Calculated properties

HSE06 hybrid DFT gives the (010) surface plane of La4CoCl5 in C2/m, monoclinic (8.7 Å thin film) a surface energy of 0.52 J m⁻².

SevenNet-0 (machine-learned potential) predicts that the (010) surface plane of GaNbO4 in Pnc2, orthorhombic (9.3 Å thin film) has a surface energy of 1.10 J m⁻².

DFT-LDA predicts that the (110) surface plane of Ag4CuAl3 in P2/m, monoclinic (4.9 Å thin film) (remark: doubtful: it includes the strain energy of another functional's geometry) has a surface energy of 1.12 J m⁻².

SevenNet-l3i5+D3(BJ) (machine-learned potential) predicts that the (001) surface plane of LiYF4 in I41/a, tetragonal (5.3 Å thin film) has a surface energy of 0.80 J m⁻².

HSE06 hybrid DFT predicts that the (100) surface of ThNCl in P4/nmm (12.1 Å film) has a surface energy of 0.90 J m⁻².

r2SCAN meta-GGA gives the (110) surface of Hg2SeTe in Pmn21 (12.0 Å film) a surface energy of 0.20 J m⁻².

DFT (PBEsol) predicts that the (11-20) surface plane of Ta4C2N in R-3m, rhombohedral (6.2 Å thin film) has a surface energy of 3.42 J m⁻².

BEEF-vdW predicts that the (100) surface plane of U2Rh2In in P4/mbm, tetragonal (3.8 Å thin film) (remark: doubtful: it includes the strain energy of another functional's geometry) has a surface energy of 1.49 J m⁻².

DFT (PBEsol) gives the (10-10) surface plane of TiPo in P63/mmc, hexagonal (12.9 Å thin film) a surface energy of 0.38 J m⁻².

DFT (PBEsol) predicts that the (010) surface plane of CoTiRhSe4 in Cm, monoclinic (8.7 Å thin film) has a surface energy of 0.82 J m⁻².

DFT (PBEsol) gives the (0001) surface plane of RuIr2Si2 in P-3m1, trigonal (10.2 Å thin film) a surface energy of 2.30 J m⁻².

DFT (PBEsol) predicts that the (110) surface plane of SrMg2Au in Cmcm, orthorhombic (8.2 Å thin film) has a surface energy of 0.85 J m⁻².

HSE06 hybrid DFT predicts that the (100) surface plane of Ir2Pt in I4/mmm, tetragonal (5.5 Å thin film) (remark: doubtful: it includes the strain energy of another functional's geometry) has a surface energy of 2.84 J m⁻².

r2SCAN meta-GGA gives the (110) surface plane of RhPt2Al3 in P4/mmm, tetragonal (6.2 Å thin film) a surface energy of 1.61 J m⁻².

MACE-MPA-0 (machine-learned potential) predicts that the (010) surface of Bi2O3 in Pbcn (7.8 Å film) has a surface energy of 0.27 J m⁻².

DFT (PBEsol) predicts that the (001) surface plane of YGaF6 in Fm-3m, cubic (16.2 Å thin film) has a surface energy of 0.65 J m⁻².